optB88-vdW predicts that a Sb(Nb) center in Ba3Nb2S7 [I4/mmm] (1/4 substitution) has a density of states within about 0.4 eV of the Fermi level of 0.364 states/eV per atom.